Calculated properties

formula	case	method	remark	shortest bond from adsorbate O to surface Ni [Å]
O2 adsorbed on bare Ni(111)	coverage 1.20 per nm², intact	RPBE	at best metastable, as a reacted form is lower in r2SCAN+rVV10	1.84